Computed values

With r2SCAN, we obtain for polar orthorhombic (Pca21) HfO2 with Sr on 3.12% of the cation sites and compensating vacancies on 1.56% of the O sites ((001) thin film under -3% epitaxial strain, equal biaxial, one Hf31SrO63 SQS supercell, single-domain, Cartesian 1 along the longest lattice vector of the polar cell, 3 along +P with fluorite as the zero of polarization) (remark: not checked against measurements) a piezoelectric coefficient e31 of -0.70 C/m², a piezoelectric coefficient e32 of -1.66 C/m², a piezoelectric coefficient e15 of 0.00 C/m² and a piezoelectric coefficient e24 of 0.73 C/m².

With HSE06, we obtain for GaN (wurtzite), Ca content 16.7% and Si content 16.7% of cation sites (fully relaxed, single Ga32Ca8Si8N48 SQS, single domain) (remark: not checked against measurements) a piezoelectric coefficient e31 of -0.47 C/m², a piezoelectric coefficient e15 of -0.29 C/m² and an e31,eff of a substrate-clamped thin film of -0.65 C/m².

With PBEsol, we obtain for wurtzite AlN with 41.7% Sc on the cation sublattice ((0001) film, εxx = εyy = +2%, single SQS cell (Al28Sc20N48), single ferroelectric domain) (remark: not checked against measurements) a piezoelectric coefficient e31 of -0.97 C/m², a piezoelectric coefficient e15 of -0.09 C/m² and an e31,eff of a substrate-clamped thin film of -7.36 C/m².

Calculations on GaN (wurtzite), Ca content 33.3% and Nb content 16.7% of cation sites (fully relaxed, single Ga24Ca16Nb8N48 SQS, single domain) with PBEsol (remark: not checked against measurements) yield a piezoelectric coefficient e31 of -0.39 C/m², a piezoelectric coefficient e15 of -0.27 C/m² and an e31,eff of a substrate-clamped thin film of -1.15 C/m².

Calculations on wurtzite AlN with 16.7% B on the cation sublattice ((0001) film, εxx = εyy = -2%, single SQS cell (Al40B8N48), single ferroelectric domain) with PBEsol (remark: not checked against measurements; linear only in small strains) yield a piezoelectric coefficient e31 of -0.67 C/m², a piezoelectric coefficient e15 of -0.42 C/m² and an e31,eff of a substrate-clamped thin film of -0.85 C/m².

Calculations on ZrO2:Si (Pca2₁, Si on 6.25% of cation sites) ((001) thin film under -2% epitaxial strain, equal biaxial, one Zr30Si2O64 SQS supercell, single-domain, Cartesian 1 along the longest lattice vector of the polar cell, 3 along +P with fluorite as the zero of polarization) with PBEsol (remark: not checked against measurements) yield a piezoelectric coefficient e31 of -1.44 C/m², a piezoelectric coefficient e32 of -2.71 C/m², a piezoelectric coefficient e15 of -0.20 C/m² and a piezoelectric coefficient e24 of 1.19 C/m².

Calculations on polar orthorhombic (Pca21) HfO2 with Sr on 9.38% of the cation sites and compensating vacancies on 4.69% of the O sites (σ = 0, Hf29Sr3O61 SQS (one configuration), monodomain, direction 1 = longest axis, direction 3 = +P defined from the fluorite structure) with r2SCAN+rVV10 (remark: not checked against measurements; the polar phase is strongly distorted) yield a piezoelectric coefficient e31 of 0.72 C/m², a piezoelectric coefficient e32 of -0.49 C/m², a piezoelectric coefficient e15 of 0.45 C/m² and a piezoelectric coefficient e24 of 0.83 C/m².

Calculations on polar orthorhombic (Pca21) ZrO2 with Zn on 3.12% of the cation sites and compensating vacancies on 1.56% of the O sites ((001) thin film under -2% epitaxial strain, equal biaxial, one Zr31ZnO63 SQS supercell, single-domain, Cartesian 1 along the longest lattice vector of the polar cell, 3 along +P with fluorite as the zero of polarization) with LDA (remark: not checked against measurements) yield a piezoelectric coefficient e31 of -0.52 C/m², a piezoelectric coefficient e32 of -2.20 C/m², a piezoelectric coefficient e15 of 0.00 C/m² and a piezoelectric coefficient e24 of 0.89 C/m².

Calculations on polar orthorhombic (Pca21) Hf0.5Zr0.5O2 with Sb on 12.5% of the cation sites and compensating vacancies on 3.12% of the O sites (σ = 0, Hf14Zr14Sb4O62 SQS (one configuration), monodomain, direction 1 = longest axis, direction 3 = +P defined from the fluorite structure) with LDA (remark: not checked against measurements) yield a piezoelectric coefficient e31 of -1.38 C/m², a piezoelectric coefficient e32 of -1.49 C/m², a piezoelectric coefficient e15 of -0.38 C/m² and a piezoelectric coefficient e24 of 0.76 C/m².

With r2SCAN+rVV10, we obtain for polar orthorhombic (Pca21) ZrO2 with Sr on 6.25% of the cation sites and Mo on 6.25% of the cation sites (σ = 0, Zr28Sr2Mo2O64 SQS (one configuration), monodomain, direction 1 = longest axis, direction 3 = +P defined from the fluorite structure) (remark: not checked against measurements) a piezoelectric coefficient e31 of -3.28 C/m², a piezoelectric coefficient e32 of -2.76 C/m², a piezoelectric coefficient e15 of -0.33 C/m² and a piezoelectric coefficient e24 of 0.88 C/m².

With PBEsol, we obtain for Hf0.5Zr0.5O2:Ce (Pca2₁, Ce on 25% of cation sites) (σ = 0, Hf12Zr12Ce8O64 SQS (one configuration), monodomain, direction 1 = longest axis, direction 3 = +P defined from the fluorite structure) (remark: not checked against measurements) a piezoelectric coefficient e31 of -0.33 C/m², a piezoelectric coefficient e32 of -0.84 C/m², a piezoelectric coefficient e15 of -0.02 C/m² and a piezoelectric coefficient e24 of 0.77 C/m².

With r2SCAN+rVV10, we obtain for polar orthorhombic (Pca21) ZrO2 with Tm on 12.5% of the cation sites and compensating vacancies on 3.12% of the O sites (σ = 0, Zr28Tm4O62 SQS (one configuration), monodomain, direction 1 = longest axis, direction 3 = +P defined from the fluorite structure) (remark: not checked against measurements) a piezoelectric coefficient e31 of 0.10 C/m², a piezoelectric coefficient e32 of -0.98 C/m², a piezoelectric coefficient e15 of 0.15 C/m² and a piezoelectric coefficient e24 of 0.89 C/m².

With HSE06, we obtain for polar orthorhombic (Pca21) Hf0.5Zr0.5O2 with Ge on 6.25% of the cation sites and Ti on 6.25% of the cation sites (σ = 0, Hf14Zr14Ge2Ti2O64 SQS (one configuration), monodomain, direction 1 = longest axis, direction 3 = +P defined from the fluorite structure) (remark: not checked against measurements; the polar phase is strongly distorted) a piezoelectric coefficient e31 of -3.95 C/m², a piezoelectric coefficient e32 of -1.59 C/m², a piezoelectric coefficient e15 of -0.57 C/m² and a piezoelectric coefficient e24 of 0.55 C/m².

Calculations on wurtzite GaN with 33.3% Sb on the cation sublattice (fully relaxed, single Ga32Sb16N48 SQS, single domain) with PBEsol (remark: not checked against measurements) yield a piezoelectric coefficient e31 of -0.48 C/m², a piezoelectric coefficient e15 of -0.02 C/m² and an e31,eff of a substrate-clamped thin film of 0.00 C/m².

Calculations on gadolinium- and cerium-doped Pca2_1 Hf0.5Zr0.5O2 with the two dopants on 12.5% and 6.25% of the cation sites respectively and 3.12% of the O sites vacant for charge compensation (σ = 0, Hf13Zr13Gd4Ce2O62 SQS (one configuration), monodomain, direction 1 = longest axis, direction 3 = +P defined from the fluorite structure) with r2SCAN+rVV10 (remark: not checked against measurements; the polar phase is strongly distorted; a more distorted form of the stress-free polar phase is lower) yield a piezoelectric coefficient e31 of 1.81 C/m², a piezoelectric coefficient e32 of 0.14 C/m², a piezoelectric coefficient e15 of 0.14 C/m² and a piezoelectric coefficient e24 of 1.05 C/m².

With r2SCAN+rVV10, we obtain for polar orthorhombic (Pca21) ZrO2 with Yb on 12.5% of the cation sites and compensating vacancies on 3.12% of the O sites (σ = 0, Zr28Yb4O62 SQS (one configuration), monodomain, direction 1 = longest axis, direction 3 = +P defined from the fluorite structure) (remark: not checked against measurements) a piezoelectric coefficient e31 of 0.10 C/m², a piezoelectric coefficient e32 of -1.45 C/m², a piezoelectric coefficient e15 of -0.16 C/m² and a piezoelectric coefficient e24 of 1.08 C/m².